Computed values

We ran PET-OMat-S (machine-learned potential) on ScAgV<sub>2</sub>O<sub>7</sub> (C2, #5) (remark: without LO-TO splitting) and found that its maximum zone-center phonon frequency (no LO-TO splitting) is 879 1/cm.

We ran AM05 on sodium bismuth titanate (C2/c, #15) and found that its E<sub>f</sub> is -2.5 eV atom⁻¹.

When C4H12AgN2O6 (C2/c) is calculated with rVV10, the electronic density of states near the Fermi level (within about 0.4 eV) is 0.109 states/eV per atom.

We ran MACE-MPA-0 (machine-learned potential) on TiMnPd6 (P4/mmm) and found that its E<sub>f</sub> is -0.5 eV atom⁻¹.

When Lu<sub>4</sub>Sb<sub>2</sub>BiAs (R-3m, #166) (R-3m order with 20% unlike pairs) is calculated with r2SCAN meta-GGA, the mass per unit volume is 9.419 g/cc, the mean nearest-neighbour (NN) spacing is 2.977 angstrom, the a-axis length is 4.230 angstrom and the unit-cell parameter c is 83.78 angstrom.

When Pd<sub>2</sub>SnS<sub>6</sub> (C2/m, #12) is calculated with DFT (PBEsol) (remark: doubtful: it includes the strain energy of another functional's geometry), the E<sub>f</sub> is -0.3 eV atom⁻¹.

We ran r²SCAN50 on Ag1 Cu1 K2 Te2 (P-6m2, No. 187) and found that its calculated direct gap E<sub>g</sub>,dir is 3.750 eV.

We ran PBEsol+SOC on titanium (Pm-3n, #223) and found that its magnetization M is 0.4 μB/atom.

We ran vdW-DF3-opt1 on MoCu (Pm-3m, #221) and found that its electronic density of states near the Fermi level (within about 0.2 eV) is 1.148 states/eV per atom, its average Fermi velocity is 4.441 10⁵ m/s and its relative energy vs. the Pmma polymorph is 261.0 meV atom⁻¹.

When IrSbSe (P2<sub>1</sub>/c, #14) is calculated with TM, the calculated bandgap energy is 0.3 eV.

When Co5PdFe2 (R3m) is calculated with SevenNet-l3i5 (machine-learned potential), the compression modulus is 150 GPa.

We ran MS-B86bl on Ru5Rh3 (Im-3m) (remark: doubtful: it includes the strain energy of another functional's geometry) and found that its E<sub>f</sub> is 0.6 eV atom⁻¹.

We ran DFT (PBEsol) on Ta<sub>6</sub>W<sub>5</sub>Nb (Immm, #71) and found that its E<sub>f</sub> is -0.1 eV atom⁻¹.

When ordered SnS<sub>1.5</sub>Se<sub>0.5</sub> (C2/m, #12) is calculated with TM (remark: doubtful: it includes the strain energy of another functional's geometry), the total-energy difference E − E(ordered P-1) is -0.981 meV atom⁻¹.

When ordered Mg<sub>0.25</sub>Cd<sub>0.25</sub>Hg<sub>0.5</sub>Te (I-42m, #121) is calculated with B3LYP, the calculated bandgap energy is 1.1 eV.

When Zr<sub>2</sub>Au<sub>4</sub>Mg<sub>3</sub> (C2/m, #12) (on the lattice of Zr2Au4Zn3) is calculated with r²SCAN+SOC, the calculated bandgap energy is 0.0 eV.

We ran MACE-MPA-0 (machine-learned potential) on CsCoS<sub>2</sub> (R3m, #160) and found that its E<sub>f</sub> is -0.5 eV atom⁻¹.

When UMo<sub>4</sub>Al<sub>8</sub> (I4/mmm, #139) is calculated with MACE-MPA-0 (machine-learned potential), the V/N is 17 Å3/atom.

When Au<sub>3</sub>Ag<sub>6</sub>Sn<sub>2</sub>Bi (P3m1, #156) (on the lattice of Ni3Ag6Sn2Bi) is calculated with DFT (PBEsol), the calculated bandgap energy is 0.0 eV.

When BaYPdNiO5 (P4mm) is calculated with r²SCAN-L, the V/N is 13 Å3/atom.

When Y4BSeS2 (P2/m) is calculated with r²SCAN+SOC, the calculated bandgap energy is 0.0 eV.

We ran HSE06 hybrid DFT on BaSr<sub>2</sub>Cu<sub>4</sub> (Immm, #71) and found that its calculated bandgap energy is 0.0 eV.

We ran PBEsol+D3 on SrLiTeF (P4/nmm) and found that its compression modulus is 47 GPa.

When anatase TiO2 (I41/amd) (-2% biaxial strain in the (001) plane) is calculated with DFT (PBEsol), the energy relative to the unstrained structure is 7.933 meV atom⁻¹ and the avg. in-plane stress (+ = tension) is -5.395 GPa.

When TiNiSi<sub>3</sub> (Cmmm, #65) is calculated with DFT (PBEsol), the electronic density of states near the Fermi level (within about 0.2 eV) is 0.286 states/eV per atom, the Hill shear modulus is 80.16 GPa, the Young's modulus E in the Hill approximation is 204.5 GPa, the Poisson's ratio from the Hill-averaged bulk and shear moduli is 0.276, the polycrystalline longitudinal elastic wave velocity v<sub>l</sub> is 7.561 km/s and the transverse elastic wave velocity in the polycrystal is 4.207 km/s.

When HfFeCu<sub>4</sub> (F-43m, #216) is calculated with r2SCAN meta-GGA, the V/N is 13 Å3/atom.

We ran DFT (PBEsol) on Fe<sub>3</sub>Co<sub>4</sub>Si (I4/mmm, #139) and found that its V/N is 11 Å3/atom.

We ran HSE06 hybrid DFT on PbCdF<sub>4</sub> (P4/mmm, #123) and found that its electron effective mass is 0.49 mₑ.

We ran HSE06 hybrid DFT on Mn<sub>2</sub>CoInN (P4/mmm, #123) and found that its largest local spin magnetic moment μ<sub>spin</sub> is 3.394 μ_B.

When BaMgAsH (P4/nmm) is calculated with r2SCAN meta-GGA, the elastic tensor component C<sub>13</sub> is 26.26 GPa, the elastic tensor component C<sub>33</sub> is 46.18 GPa, the elastic tensor component C<sub>44</sub> is 29.20 GPa, the Poisson's ratio from the Hill-averaged bulk and shear moduli is 0.219, the polycrystalline longitudinal elastic wave velocity v<sub>l</sub> is 4.221 km/s and the transverse elastic wave velocity in the polycrystal is 2.531 km/s.

When Co<sub>4</sub>PdNi (Cm, #8) is calculated with HSE06 hybrid DFT (remark: doubtful: it includes the strain energy of another functional's geometry), the E<sub>f</sub> is -0.1 eV atom⁻¹.

We ran HISS on InGa<sub>2</sub>BSb<sub>4</sub> (R3m, #160) (at 2 GPa) and found that its electronic density of states near the Fermi level (within about 0.2 eV) is 0.027 states/eV per atom.